DFT results

B3LYP-D4/C-PCM with no outer waters run on Pt(NH3)2(OH)(H2O)⁺ (aq), square planar, spin multiplicity 1 finished: shortest bond length from Pt to ammonia = 2.026 Å, longest bond length from Pt to ammonia = 2.079 Å, r(Pt-OH) = 2.012 Å, r(Pt–O_water) = 2.097 Å